Computed values

At the r²SCAN level, the (11-20) facet of RbTiPBr₂ [P-6m2] (film thickness 6.3 Å) shows an electron affinity χ of 3.19 eV. According to r²SCAN, W₃Mo₂N₅ [Cm] has a length of lattice vector a of 7.561 Å, a unit-cell edge length b of 2.858 Å and a c of 9.963 Å. At the PET-OMat-S (machine-learned potential) level, the (100) facet of Li₂CrF₆ [P4₂/mnm] (film thickness 6.9 Å) shows a surface energy γ of 0.80 J/m². At the WC level, the (100) facet of AgAuS [Cmcm] (film thickness 4.5 Å) (remark: doubtful: it includes the strain energy of another functional's geometry) shows a surface energy γ of 0.41 J/m². According to vdW-DF-cx, the (010) facet of sodium selenate (Na₂SeO₄) [Fddd] (film thickness 12.9 Å) has a calculated minimum direct band gap of 3.254 eV. At the r²SCAN level, the (100) facet of alpha-cristobalite germanium dioxide [P4₁2₁2] (film thickness 9.9 Å) shows an ionization energy of 8.71 eV. According to PBEsol, rocksalt aluminum arsenide has a ΔH_f of -0.23 eV/atom. In the lab, AlAs (F-43m) shows a formation enthalpy of -27 kcal/mol. At the PBEsol level, In₂GaSb₃ [P3m1] shows a length of lattice vector a of 4.518 Å and a c of 11.08 Å. At the PBEsol level, Y2InGa3N6 [P31m] shows an electron effective mass m* of 0.16 m₀. At the vdW-DF-C09 level, a neutral Ge-on-Si antisite in GeSiO4 [C2221] (24-atom cell, from the pure elements) (remark: doubtful: it includes the strain energy of another functional's geometry) shows a ΔE_f of 3.40 eV. According to PW91, the (110) facet of aluminum antimonide (AlSb) [F-43m] (film thickness 8.8 Å) (remark: doubtful: it includes the strain energy of another functional's geometry) has a surface energy γ of 0.59 J/m². According to rev-vdW-DF2, manganese antimonide (MnSb) [P6₃/mmc] has a total magnetic moment per atom of 1.39 μ_B/atom. Experiment gives MnSb (P63/mmc) a saturation moment per atom of 1.75 μB.